DFT results

Ru4NiAl5 (space group C2/m) (+1.5% uniaxial strain along [010]) was studied in r2SCAN, where its density of electronic states g(E) within roughly 0.2 eV on either side of the Fermi level equals 0.435 states/eV per atom, its strain-induced change in total energy equals 2.819 meV atom⁻¹ and its longitudinal stress in uniaxial tension (+) or compression (−) equals 4.628 GPa.